We ran DFT-PBEsol on TaCo5 [#65] and found that its density of states within about 0.4 eV of the Fermi energy is 1.125 states/eV per atom, its spin polarization near the Fermi level is -32.70 % and its maximum local spin moment is 1.225 Bohr magnetons. When a neutral Ga vacancy in MgCo6GaC2 [Fm-3m] (40-atom cell) is calculated with r²SCAN+rVV10, the density of states within about 0.4 eV of the Fermi energy is 0.562 states/eV per atom, the spin polarization near the Fermi level is -13.47 %, the total magnetic moment per cell is 15.96 Bohr magnetons and the maximum local spin moment is 1.109 Bohr magnetons. We ran DFT (LDA) on a neutral interstitial H atom (H_i) in ordered ScAs0.25Sb0.75 [#65] (32-atom cell) (remark: doubtful: the average over energy may be far from the value at the Fermi level itself, and can even change the other way) and found that its density of states within about 0.4 eV of the Fermi energy is 0.243 states/eV per atom. We ran DFT (LDA) on Fe6ZrGe4 [R-3m] (remark: not the ground state) and found that its density of states within about 0.4 eV of the Fermi energy is 0.825 states/eV per atom, its spin polarization near the Fermi level is -23.84 % and its maximum local spin moment is 2.483 Bohr magnetons. We ran DFT-r2SCAN on Zr at the Ni position (ZrNi) in NiAl2O4 [#141] (1 in 4) (remark: doubtful: the cells may be in different spin or electronic states, so their differences needn't come from the stated change) and found that its density of states within about 0.4 eV of the Fermi energy is 0.007 states/eV per atom and its maximum local spin moment is 1.400 Bohr magnetons. We ran DFT-r2SCAN on Ni at the Pt position (NiPt) in La2PtAuZn4 [#38] (1 in 4) and found that its density of states within about 0.4 eV of the Fermi energy is 0.525 states/eV per atom. When Cu at the Si position (CuSi) in Sr2Ir2GaSi [#99] (1 in 4) is calculated with DFT-HSE06, the density of states within about 0.4 eV of the Fermi energy is 0.314 states/eV per atom. When As at the S position (AsS) (site 4 of 4) in ordered PtS0.8Se0.6Te0.6 [#1] (1 in 8) is calculated with rev-vdW-DF2, the density of states within about 0.4 eV of the Fermi energy is 0.250 states/eV per atom. We ran DFT-r2SCAN on Na at the Al position (NaAl) in Pt2CuAl [#123] (1 in 8) and found that its density of states within about 0.4 eV of the Fermi energy is 0.244 states/eV per atom. When Ni at the Zn position (NiZn) (4-fold site) in CaZn3Al [#107] (1 in 15) is calculated with DFT-r2SCAN, the density of states within about 0.4 eV of the Fermi energy is 0.419 states/eV per atom. We ran HISS on Sr at the Ca position (SrCa) in Ca2Pd3Al4Ge [#115] (1 in 8) and found that its density of states within about 0.4 eV of the Fermi energy is 0.345 states/eV per atom. When a neutral vacant Ga site (VGa) (10-fold site) in Mg7Ga4 [#187] (33-atom cell) is calculated with r²SCAN+SOC, the density of states within about 0.4 eV of the Fermi energy is 0.299 states/eV per atom. When a neutral vacant Sn site (VSn) in Cu4SnSb [#216] (24-atom cell) is calculated with DFT-PBEsol, the density of states within about 0.4 eV of the Fermi energy is 0.350 states/eV per atom. We ran DFT-PBEsol on a neutral vacant Al site (VAl) (site 4 of 5) in La2AgAl7 [#99] (40-atom cell) and found that its density of states within about 0.4 eV of the Fermi energy is 0.357 states/eV per atom. We ran DFT-r2SCAN on Pt2Si [P-62m] and found that its density of states within about 0.4 eV of the Fermi energy is 0.199 states/eV per atom. When Pd3Ni3GeSi5 [#99] is calculated with DFT-r2SCAN, the density of states within about 0.4 eV of the Fermi energy is 0.287 states/eV per atom.